Calculated properties

Si at the coincidence interface of Ru(0001) with Si-terminated 3C-SiC(111), 0.76 nm² of interface per solute atom, surface cell ratio 4:3, relative rotation 30°, residual SiC strain 1.4% / 1.4%
functional: r²SCAN
remark: not checked against measurements; an idealized interface, with no sites tried inside the SiC
segregation energy from a substitutional site in bulk Ru (negative if bound) (most stable site): -0.53 eV

dissociative attachment reaction e⁻ + Al(OAc)$_{3}$(g) → Al(OAc)$_{2}$⁻(g, rearranged) + OAc(g)
functional: PBE0-D3(BJ)//ωB97X-D3(BJ)
remark: not checked against measurements
thermochemical threshold energy at 0 K: 4.63 eV

rutile TiO$_{2}$, (101) film at -2% biaxial strain, space group P21/c, the ideal rutile cell's axes
functional: LDA
remark: not checked against measurements
lattice constant a: 4.512 Å
lattice constant b: 4.460 Å
lattice constant c: 2.933 Å
volume per formula unit: 29.50 Å³
largest deviation of a cell angle from 90°: 1.9 degrees

layered hexagonal ZnO alloyed with Mg (75% of the cation sublattice), flat layers imposed, zero stress, one Mg$_{36}$Zn$_{12}$O$_{48}$ special quasirandom structure (SQS)
functional: r2SCAN+rVV10
remark: not checked against measurements
energy relative to the wurtzite phase: -52.0 meV per formula unit

amorphous In-Ga-Zn-O (In:Ga:Zn = 2:1:1), O atom (neighbours Ga at 1.84 Å (which has 4 O), In at 2.11 Å (4 O), In at 2.18 Å (5 O); 3.23 Å from the defect) at an O vacancy (charge +1; the missing O was bonded to 4 In; nearest metals In at 1.9 Å, In at 2.3 Å, In at 2.5 Å, In at 2.7 Å and In at 3.6 Å)
functional: LAK on r2SCAN geometries
remark: a learned potential made the glass; this form is never the stable one in HSE06
net s spin on the atom (in its PAW sphere): 0.006 electrons
net p spin on the atom (in its PAW sphere): 0.051 electrons

a-SiO$_{2}$ surface at a coverage of 4.1 OH/nm², band of the symmetric C-H stretch of CH3 bonded to Si (2 modes per cell) at the reacting site before the step O-H* + O-SiMe2(NMe2)* → (O)2SiMe2* + HNMe2 (earlier: SiMe2(NMe2)2 binds at O-H and loses NMe2 as HNMe2), computational cell 1.5 nm² in area
functional: rev-vdW-DF2
remark: not checked against measurements; one small patch, and a learned potential made the glass
infrared intensity (per cell, field normal to the surface): 0.4 km/mol

amorphous HfO2 between TiN(001) electrodes with 5.2 more O per nm², N atom (bonded to 5 Ti at 2.08 to 2.13 Å; 3.2 Å from the defect's centre; in the electrode's outer plane) at Cl on O's site (2.3 Å into the amorphous HfO2 from the electrode's outer plane) in a stack
functional: r2SCAN ΔSCF
remark: atoms' shifts narrowly missed their lab check; one small model of the interface; the stack has a lower, rebuilt form
core-level N 1s binding-energy shift (relative to the same atom without the defect): 0.12 eV

amorphous In-Zn-O with In:Zn = 1:2, O atom (bonded to 1 In and 3 Zn; 3.23 Å from the defect) at interstitial H (charge -1; as a hydroxyl; nearest metals Zn at 2.3 Å, Zn at 2.6 Å, Zn at 2.6 Å, Zn at 2.6 Å and Zn at 2.7 Å)
functional: r²SCAN
remark: such values missed their lab check; a learned potential made the glass; it may ionize in a larger cell; metals trap two of the electrons, and in HSE06 such forms are almost never as stable as charge +1
quadrupole coupling C_Q of ¹⁷O: -2.77 MHz
field-gradient asymmetry η: 0.31

breaking of the silicon–hydrogen bond of Si(OSiH$_{3}$)(SiH$_{3}$)$_{2}$-H, a cluster mimicking the native oxide of silicon, by HF in water, 1 M etchant, 3 more waters treated explicitly, associative channel
functional: r2SCAN-D4/SMD//B3LYP-D4
remark: this method missed its lab check; the change with temperature is unreliable
log10 of the Eyring rate per bond in s⁻¹ (80 °C, 1 mol/L of etchant): 2.9

the reaction CCC* → C2* + C* on Si-terminated TaSi2(10-12)
functional: harmonic transition-state theory on optB88-vdW//rev-vdW-DF2
remark: the same calculation in rev-vdW-DF2 missed its lab check on barriers; the surface itself rearranges
log10 of the forward rate constant in s⁻¹ (200 °C): -6.6
log10 of the forward rate constant in s⁻¹ (300 °C): -3.2
log10 of the forward rate constant in s⁻¹ (400 °C): -0.7
log10 of the backward rate constant in s⁻¹ (300 °C, per site at unit coverages): 4.0

copper (Fm$\bar{3}$m), (111) cleavage with Mo replacing Cu atoms at the fracture plane, 1 Mo per 4 primitive in-plane unit cells (planar density 4.52 × 10¹⁴ cm⁻²), electrically neutral cell, fracture plane between layers initially 2.06 Å apart
functional: r2SCAN+rVV10 on r2SCAN geometries
remark: not checked against measurements
change in the rigid work of separation per Mo atom (from the pure crystal's): 0.10 eV
peak traction (in rigid separation, estimated at r2SCAN's peak opening): 24.7 GPa
relative change in the peak traction (from the pure crystal's, estimated at r2SCAN's peak opening): 2.6 %

bare Au(111)
functional: r2SCAN+rVV10
remark: the real surface's reconstruction is left out
work function: 5.3 eV

amorphous In-Ga-Zn-O (In:Ga:Zn = 1:1:4), O atom (bonded to 1 In, 1 Ga and 1 Zn; to 1 In, 1 Ga and 2 Zn without the defect; 3.77 Å from the defect) at interstitial H (charge +1; as a hydroxyl; nearest metals Ga at 2.4 Å, Zn at 2.6 Å, In at 2.6 Å, Ga at 3.1 Å and Ga at 3.5 Å)
functional: HSE06 on r2SCAN geometries
remark: such values missed their lab check; a learned potential made the glass; the sign means little, as η is near 1
quadrupole coupling C_Q of ¹⁷O: 3.37 MHz

CO$_{2}$ dissociation to CO + O on Mo(110) with 10.7 preadsorbed CO per nm², slab area 1.12 × 10⁻¹⁴ cm² per cell
functional: r2SCAN+rVV10//rev-vdW-DF2
remark: the same calculation in rev-vdW-DF2 missed its lab check on clean surfaces' barriers; any barrier to entering the layer is left out; the saddle is mainly another motion than the bond's breaking; the top lies below the separated reactants or products
energy of the transition state relative to the gas-phase reactant: -0.17 eV

tetragonal ZrO$_{2}$ (P42/nmc), on a (101) polar-phase template at -1% epitaxial strain, each phase in its own minimum-energy orientation
functional: PBEsol
remark: not checked against measurements
shortest edge of the pseudocubic cell: 5.000 Å
middle edge of the pseudocubic cell: 5.084 Å
longest edge of the pseudocubic cell: 5.187 Å

SiF(CH3)2 adsorbed on W(110)
functional: rev-vdW-DF2
shortest bond from adsorbate Si to surface W: 2.56 Å
shortest bond from adsorbate F to surface W: 2.33 Å
longest C-Si bond length within the adsorbate: 1.91 Å
Si-F bond length within the adsorbate: 1.73 Å

wurtzite cadmium selenide, Na$_{i}$ defect
functional: DD-RSH-CAM
distance from the Na atom to its nearest neighbour, Se (charge +1): 2.86 Å

gas-phase reaction Zr(NMe2)4(NH2Me) → Zr(NMe2)4 + MeNH2
functional: r2SCAN-D4//PBE0-D3(BJ)
remark: not checked against measurements
bond dissociation enthalpy at 298 K: 50.2 kJ/mol

amorphous HfF$_{4}$ model, reaction Hf(acac)2* + F* + Hacac(g) → Hf(acac)3* + HF(g) at a top Hf atom (originally bonded to 6 F), periodic surface cell, 1.39 nm² in area
functional: HSE06-D3(BJ)//r2SCAN+rVV10
remark: not checked against measurements; a state may be metastable; crowded by its periodic images; includes a rearrangement of the surface; one site of one small amorphous model
reaction energy of the ligand's uptake: 0.41 eV

alpha-alumina (R$\bar{3}$c), Fe$_{i}$ defect, charge +3, spin 1/2, about Ci symmetry, nucleus: Al with 6 O at 1.80 to 1.97 Å and 1 Fe at 2.27 Å, 2.27 Å from the atom with the most spin, mean of 2 alike
functional: PBEsol on HSE06 geometries
remark: the isotropic part lacks core polarization
isotropic ²⁷Al hyperfine coupling a: -4.53 MHz
axial ²⁷Al hyperfine coupling b (A∥ = a + 2b): 1.18 MHz

gaseous YH(OEt)2⁺, doublet, cation of: diethoxohydridoyttrium
functional: ωB97X-D3(BJ)
zero-point energy: 3.873 eV

bcc W(110) / 1 atomic plane of rock-salt TiN(001) / bcc W(110) junction, bottom/middle/top, surface cell ratio 15:12:15, ε$_{max}$ = 2.2%, in-plane rotation of close-packed rows between adjacent crystals 8° (lower interface), 8° (upper interface)
functional: PBEsol + Landauer transport
remark: the same calculation in r2SCAN missed its lab check on sharp joins of pure metals; an idealized interface; a layer is distorted or partly rebuilt; a lower structure may exist
specific resistance: 1.90 fΩ m²
mean electron reflection probability: 62.7 %
Landauer conductance per area: 0.3304 ×10¹⁵ S/m²

reaction NiCp(NO)* + H* → Ni(NO)* + CpH* on Ni/Si-terminated NiSi(111)
functional: RPBE//rev-vdW-DF2
remark: this method puts whole depositions too far uphill
reaction energy (each species adsorbed separately): -0.23 eV

gas-phase reaction Co(Me-amd)2 → Co(Me-amd) + Me-amd, Me-amd: N,N'-dimethylacetamidinato
functional: r2SCAN-D4//PBE0-D3(BJ)
remark: not checked against measurements; a ground state's spin is unsure
bond dissociation enthalpy at 298 K: 382.7 kJ/mol

amorphous In-Ga-O with In:Ga = 2:1, In atom (bonded to 5 O and 1 H; to 6 O without the defect; 1.98 Å from the defect) at an O vacancy holding one H (charge +1; as H on metal; the missing O was bonded to 2 In and 1 Ga; nearest metals Ga at 1.9 Å, In at 2.0 Å, In at 2.1 Å, Ga at 3.4 Å and In at 3.6 Å)
functional: r²SCAN
remark: not checked against measurements; a learned potential made the glass; without the cell's charged background, about 0.2 eV higher per unit of positive charge; with the core hole its sign may differ
initial-state In 1s binding-energy shift (relative to its element's mean in the defect-free film): -0.26 eV
initial-state In 1s binding-energy shift (relative to the same atom without the defect): 0.32 eV

monoclinic HfO2 (P21/c), Al on Hf's site next to F on O's site, charge +1, spin 1/2, on the O site with 3 Hf at a mean 2.08 Å, about C1 symmetry
functional: HSE06
remark: a lower, rearranged state exists
net spin on all the Al atoms: 0.00 electrons
net spin on all the F atoms: 0.00 electrons
net spin on all the Hf atoms: -0.03 electrons
net spin on all the O atoms: 1.03 electrons

IGZO (P2/m), V$_{Ga}$-V$_{O}$ associate, ordered cations, at the O site with nearest neighbours 2 Ga + 2 Zn (d$_{avg}$ = 1.99 Å), spin moment 1 μB in the 0 charge state and 0 μB in the -1 charge state
functional: r²SCAN
remark: from an extrapolated curve; such barriers missed their lab check, and real ones can be far lower
classical capture barrier from the configuration-coordinate curves (hole capture at charge -1): 0.01 eV

second transition state in the aqueous oxidation of the Si-Si bond of Si(SiH3)(SnH3)(OH)-SiH3 (a cluster model of SiGeSn) by peracetic acid, 3 further explicit waters, etchant at 1 mol/L, multistep oxidation; at this point: Si-O forms, Si-Si breaks, O-O breaks and 2 H transfers
functional: B3LYP-D4/C-PCM
Si-Si distance (bond to the leaving group): 2.397 Å
magnitude of the imaginary frequency: 454 cm-1

the reaction TiNI* → TiN* + I* on N/Ti-terminated TiN(100)
functional: optB88-vdW//rev-vdW-DF2
remark: the same calculation in rev-vdW-DF2 missed its lab check; no saddle was found on the path
energy of the proposed path's top above the adsorbed reactant: 1.02 eV

CO(ads) on CoSi$_{2}$(110), mixed Co–Si termination, slab area 1.21 × 10⁻¹⁴ cm² per cell
functional: RPBE//rev-vdW-DF2
remark: not checked against measurements
mean adsorption energy per adsorbate (negative if bound) (0.8 per nm²): -1.39 eV
mean adsorption energy per adsorbate (negative if bound) (3.3 per nm²): -1.41 eV
mean adsorption energy per adsorbate (negative if bound) (4.9 per nm²): -1.43 eV
mean adsorption energy per adsorbate (negative if bound) (5.8 per nm²): -1.28 eV
mean adsorption energy per adsorbate (negative if bound) (6.6 per nm²): -1.18 eV
mean adsorption energy per adsorbate (negative if bound) (8.2 per nm²): -1.02 eV

zinc-blende InP (F-43m), Ti migration by the vacancy mechanism, path: the lowest for long-range travel, on In's site, paired with a vacancy of In, charge -2
functional: PBEsol
remark: the same calculation in r2SCAN missed its lab check
migration volume (positive if pressure raises the barrier): 3.0 Å³
slope of the migration barrier with tensile biaxial strain in the (001) plane (minimum over orientations): -38 meV/%
slope of the migration barrier with tensile biaxial strain in the (001) plane (maximum over orientations): 43 meV/%
slope of the migration barrier with tensile strain under uniaxial stress along [110] (minimum over orientations): -27 meV/%
slope of the migration barrier with tensile strain under uniaxial stress along [110] (maximum over orientations): 32 meV/%

two-atom system of uncharged Na and V in free space, lowest-lying state found, measured from the free-atom dissociation limit
functional: scalar-relativistic PBE0
remark: not checked against measurements
interaction energy (1 Å apart): 57.25 eV
interaction energy (1.1 Å apart): 37.09 eV
interaction energy (1.2 Å apart): 23.88 eV
interaction energy (1.3 Å apart): 15.48 eV
interaction energy (1.4 Å apart): 10.20 eV
interaction energy (1.5 Å apart): 6.885 eV